Calculated properties

reaction of ScHBr2 with H2 to form ScH2Br and HBr in the gas phase; PBE0-D3(BJ)//ωB97X-D3(BJ) (remark: the same calculation in ωB97M-V missed its lab check on transition metals' reaction enthalpies); molar reaction enthalpy Δ_rH at T = 298 K 217.1 kJ mol⁻¹
WS2, recoiling S atom, 2H polytype, bonded to 3 W, 150-atom cell at 0 K, at r2SCAN+rVV10's lattice, kicked about 3° off [10-10], 65° from pointing at a bonded neighbour, on a line that passes 1.4 Å from the W atom 3.7 Å ahead, one trajectory after a recoil of 24.8 eV; r²SCAN molecular dynamics (remark: may be off, as a trajectory didn't conserve energy well); PKA kinetic energy at t = 442.53 fs 0.11 eV; PKA kinetic energy at t = 664.55 fs 0.05 eV; PKA kinetic energy at t = 994.27 fs 0.07 eV
amorphous In-Ga oxide (In:Ga = 2:1), O atom (bonded to 4 In; 3.98 Å from the defect) at interstitial H (charge +1; as a hydroxyl; nearest metals In at 2.3 Å, In at 2.5 Å, In at 2.8 Å, In at 2.8 Å and In at 2.8 Å); DFT (r2SCAN) (remark: not checked against measurements; a learned potential made the glass; without the cell's charged background, about 0.2 eV higher per unit of positive charge; with the core hole its sign may differ); O 1s XPS binding energy shift (initial-state approximation) referenced to the mean of all O sites in the defect-free film -0.05 eV; initial-state O 1s core-level binding energy shift relative to the same atom in the defect-free structure -0.02 eV
alpha-Al2O3, Ca replacing Al paired with C replacing Al, q = +1, S = 1/2, approximately C1 symmetry; r²SCAN on HSE06 geometries (remark: a lower, rearranged state exists); net unpaired spin on all aluminum atoms combined 0.00 electrons; net unpaired spin on all carbon atoms combined 0.00 electrons; net unpaired spin on all calcium atoms combined 0.01 electrons; net unpaired spin on all oxygen atoms combined 0.99 electrons
silicon (100) surface (2×1) whose dimers each carry one hydrogen atom and one NH2 group, with all the groups on the same side of the row, C atom (bonded to 3 H and Al; one of 2 alike) of intact adsorbed AlMe2(OiPr), coverage 0.85 × 10¹⁴ cm⁻²; PBEsol ΔSCF on r²SCAN+rVV10 geometries (remark: its lab check passed, but had no case like this); E_B(C 1s) (adsorbate-free surface E_vac = 0, calibrated to one experimental line) 287.43 eV
interstitial H near the Si(111)/SiO2 interface, depth of 2.0 Å in amorphous SiO2 from interface 1, 1 O neighbor(s) in charge state +1, 1 Si neighbor(s) in charge state -1; HISS (remark: one site in one model; its rebonding leaves an atom further out short of a bond; the defect moves or rebonds away from this site; its depth differs with its charge; the same calculation in HSE06 missed its lab check); (0/-1) charge transition level above the Si VBM 1.21 eV
Ge(GeH3)(OH)2-GeH3 + HF reaction in water (Ge-Ge cleavage, Ge cluster model), 1 further explicit water, etchant at 1 mol/L, an alternative to the lowest path found, direct path with no adduct; PBE0-D3(BJ)/SMD//B3LYP-D4 (remark: this method missed its lab check; ωB97M-V's barriers for Ge and SiGe are far above those from measured etch rates); activation free energy at 25 °C (largest rise from the reactants or any earlier minimum) 188.3 kJ mol⁻¹
aqueous-phase hydrolysis of the In-O linkage by H3O⁺ in the In(OH)2(H2O)-OIn(OH)2(H2O) cluster representing In2O3, 3 extra explicit H2O, [etchant] = 1 M, hydrolysis pathway; ωB97M-V/C-PCM//B3LYP-D4 (remark: this method missed its lab check; includes the metal's uptake of water; the metal may hold too few waters; forms with a further bridge, which can be much lower, were left out); reactant-complex free energy at 25 °C, referenced to the free reactants -118.6 kJ mol⁻¹; ΔG(separated reactants → TS) at 25 °C for In–O rupture -77.9 kJ mol⁻¹; ΔG of the product complex vs. separated reactants (25 °C) -91.9 kJ mol⁻¹
aqueous complex formation ([Ba(H2O)9]^2+ + C5H7O2^- = [Ba(C5H7O2)(H2O)7]^+ + 2 H2O), ligand, in any protonation state: acetylacetonate; PBE0-D3(BJ)/SMD//B3LYP-D4 with no outer waters (remark: the same calculation in ωB97M-V/SMD missed its lab check; the method's mean absolute error on like measurements is 10.0 log units); log stability constant (log₁₀ K) at 25 °C 5.3
cubic AlRu (#221), randomly distributed substitutional Ni on Ru sites, concentration 24% on the ruthenium sublattice, 11.8 per 100 sites overall; DFT (PBEsol); theoretical density 7.60 g/cm³; volumetric strain with respect to the ideal crystal with an equal number of sites (error bar of at least 0.5 percentage points) -2.2 %
La-doped polar orthorhombic HfO2 (Pca2₁) with La on 6.25% of cation sites and charge-compensating vacancies on 1.56% of O sites, ε = -2% (biaxial), (001) film, Hf30La2O63 SQS supercell, uniform P reversal, oxygen moving across the cation planes via a Pbcm structure; DFT (LDA) (remark: the same calculation in r2SCAN+rVV10 missed its lab check; real films switch at far lower fields); homogeneous-switching coercive field from the path's steepest slope, forward 20.4 MV/cm; intrinsic coercive field from the maximum slope of the switching path, backward 19.4 MV/cm
reaction Ni(Me-amd)2* → Ni(Me-amd)* + Me-amd* on Al/Ni-terminated NiAl(110) precovered with 5.5 C2H5 per nm², 1.64 nm² cell, Me-amd: N,N'-dimethylacetamidinate; r²SCAN+rVV10//rev-vdW-DF2 (remark: the same calculation in rev-vdW-DF2 missed its lab check on clean surfaces' barriers; the layer rearranges into a lower form than its reference; the barrier may be far too high, as the path may not begin at the reactant's lowest pose; counts from the reactant's rearranged layer; the top may be too high, as its layer is in a higher form than the reactant's; the search may have missed a lower arrangement of the layer; the barrier may be far too high, as the top wasn't joined to the reactant; getting through the layer probably has a higher barrier; no saddle, as the path falls straight to the products); energy barrier of the proposed pathway from the adsorbed reactant 0.48 eV